Simulation summary

At the hybrid DFT (HSE06) level, an O vacancy with 2 N in place of 2 O beside it near the interface of amorphous Al<sub>2</sub>O<sub>3</sub> on amorphous InGaZnO<sub>4</sub> (within non-crystalline Al<sub>2</sub>O<sub>3</sub>, 0.4 Å from interface no. 2) (remark: one site in one model; the defect moves or rebonds away from this site; this method missed its lab check) shows an isotropic 14N hyperfine parameter at the most spin-polarized atom in charge state +1 of 25.0 MHz.